| formula | theory | remark | reaction threshold energy from thermochemistry at 0 K [eV] |
|---|---|---|---|
| electron-induced loss of a singly charged fluorine cation from gas-phase HOF leaving neutral OH and 2 free electrons | B2GP-PLYP-D3(BJ)//ωB97X-D3(BJ) | not checked against measurements | 19.22 |
| polar dissociation of an isolated MoCl5(SH) molecule to MoCl5⁻ and SH⁺ by electron impact | PBE0-D3(BJ)//ωB97X-D3(BJ) | not checked against measurements | 7.01 |